Computed values

PET-OMat-S (machine-learned potential) gives Hf5MoSi4 (P4/m) a Hill shear modulus of 106.5 GPa, a Hill-averaged Young's modulus of 260.6 GPa, an elastic stiffness coefficient c11 of 314.2 GPa, an elastic stiffness coefficient c12 of 87.67 GPa, an elastic stiffness coefficient c13 of 97.14 GPa and an elastic stiffness coefficient c33 of 234.3 GPa.